Computed values

WC predicts that PdAgSn4 (P4/mmm) has a heat of formation of -0.21 eV atom⁻¹. r²SCAN gives Al2Co5Ni (I4/mmm) (remark: doubtful: it includes the strain energy of another functional's geometry) a heat of formation of -0.21 eV atom⁻¹. r²SCAN+rVV10 predicts that CaInI3 (P21/m) has a heat of formation of -1.52 eV atom⁻¹. LAK gives YSc2In2N5 (C2/c) (remark: doubtful: it includes the strain energy of another functional's geometry) a heat of formation of -1.17 eV atom⁻¹. MACE-MPA-0 (machine-learned potential) predicts that Y2Ni3InGe4 (P-4m2) has a heat of formation of -0.58 eV atom⁻¹. BEEF-vdW gives Zr5Zn2Al (I4/mmm) a heat of formation of -0.27 eV atom⁻¹. PET-OMat-S (machine-learned potential) predicts that BaCa6 (R-3) has a heat of formation of 0.03 eV atom⁻¹. PET-OMat-S (machine-learned potential) gives Ti3Co4Ag (R-3m) a heat of formation of -0.26 eV atom⁻¹. PBEsol predicts that ordered AgSn0.5Ge0.5SiP3 (P1) (P1 ordering, 57% unlike pairs) has a heat of formation of -0.05 eV atom⁻¹. PBEsol gives ordered GeMgS1.5Te0.5 (Cm) a heat of formation of -0.73 eV atom⁻¹. r²SCAN+SOC predicts that Zr2InTe4 (P2/m) (remark: doubtful: it includes the strain energy of another functional's geometry) has a heat of formation of -0.88 eV atom⁻¹. HSE06 gives Ti15In6Bi2As (Fmmm) a heat of formation of -0.26 eV atom⁻¹. r²SCAN-L predicts that PbLiSeF (P4/nmm) has a heat of formation of -1.60 eV atom⁻¹. SCAN+rVV10 predicts that TaSn2PtS8 (P2/m) (remark: doubtful: it includes the strain energy of another functional's geometry) has a heat of formation of -0.61 eV atom⁻¹. SevenNet-0 (machine-learned potential) predicts that Mn3Co4Pt (P-4m2) has a heat of formation of -0.07 eV atom⁻¹. r²SCAN+rVV10 predicts that CoNi4Cu3 (Cmmm) (remark: doubtful: it includes the strain energy of another functional's geometry) has a heat of formation of 0.06 eV atom⁻¹. TPSS gives Ca3Sc3Si2TaO14 (P321) (remark: doubtful: it includes the strain energy of another functional's geometry) a heat of formation of -3.22 eV atom⁻¹. HSE06 gives La2Cr3Si (P63/mmc) (remark: doubtful: it includes the strain energy of another functional's geometry) a heat of formation of 0.78 eV atom⁻¹. PBEsol gives Cu3Ni2 (P-3m1) a heat of formation of 0.30 eV atom⁻¹. PBEsol predicts that HfTa2VC3 (R3m) has a heat of formation of -0.59 eV atom⁻¹. PBEsol predicts that Co3Ni4Pt (P2/m) has a heat of formation of -0.03 eV atom⁻¹. r²SCAN gives ordered GeS0.375Se0.5Te0.125 (P4/mmm) a heat of formation of -0.09 eV atom⁻¹. PBEsol gives Ga5Al2P4Sb3 (R3m) a heat of formation of -0.20 eV atom⁻¹. PET-OMAD-S+D3(BJ) (machine-learned potential) predicts that ordered Ga0.5Al0.5Se (P-6m2) has a heat of formation of -0.56 eV atom⁻¹.